Computed values

According to WC, a (10-10) slab of cobalt gallium germanide (Co2Ga2Ge) (#164) (10.2 Å thick film) (remark: doubtful: it includes the strain energy of another functional's geometry) has an E_surf of 1.94 J m-2.
At the r²SCAN+SOC level, a (010) slab of ordered Ta0.5Nb0.5Ge2 (#12) (10.1 Å thick film) (remark: doubtful: it includes the strain energy of another functional's geometry) shows an E_surf of 1.99 J m-2.
According to PET-OMat-S (machine-learned potential), a (110) slab of Fe-Pt-Pd-Ni compound Fe5PtPdNi3 (#99) (5.5 Å thick film) has an E_surf of 2.19 J m-2.
According to PBEsol, a (010) slab of ordered Mg0.5Hg0.5S (#8) (10.3 Å thick film) has an E_surf of 0.43 J m-2.
According to HSE06, a (100) slab of Zn6S5Se (#5) (17.2 Å thick film) has an E_surf of 0.47 J m-2.
At the r2SCAN level, the (11-20) surface of GaBN2 (P3m1) (4.3 Å film) shows an E_surf of 1.15 J m-2.
At the PET-OMat-S (machine-learned potential) level, a (10-10) slab of ordered LaPd2In0.5Al0.5 (#164) (11.7 Å thick film) shows an E_surf of 1.17 J m-2.
According to HISS, a (010) slab of ordered In0.5Al0.5Se (#9) (13.0 Å thick film) (remark: doubtful: it includes the strain energy of another functional's geometry) has an E_surf of 0.21 J m-2.
According to r2SCAN, a (10-10) slab of Ag-Al compound Ag5Al (#189) (12.8 Å thick film) has an E_surf of 1.09 J m-2.
At the LDA level, a (11-20) slab of ordered In0.2Ga0.2Al0.6Sb (#160) (4.4 Å thick film) (remark: doubtful: it includes the strain energy of another functional's geometry) shows an E_surf of 0.57 J m-2.
According to r2SCAN, a (11-20) slab of Ba-Sr-Ag compound Ba2SrAg (#160) (9.0 Å thick film) has an E_surf of 0.41 J m-2.
At the rev-vdW-DF2 level, the (001) surface of IrRh (Pmmn) (10.8 Å film) (remark: doubtful: it includes the strain energy of another functional's geometry) shows an E_surf of 2.80 J m-2.
According to HSEsol, the (001) surface of NbVSi (Pnma) (11.8 Å film) (remark: doubtful: it includes the strain energy of another functional's geometry) has an E_surf of 3.27 J m-2.
According to r²SCAN+D3(BJ)+SOC, the (0001) surface of ScIr2Ga4 (R-3m) (13.8 Å film) has an E_surf of 1.78 J m-2.
At the HISS level, a (010) slab of HgPb2S2I2 (#12) (11.1 Å thick film) (remark: doubtful: it includes the strain energy of another functional's geometry) shows an E_surf of 0.21 J m-2.
At the optB88-vdW level, the (100) surface of TiTaCu (P4/nmm) (9.5 Å film) (remark: doubtful: it includes the strain energy of another functional's geometry) shows an E_surf of 2.33 J m-2.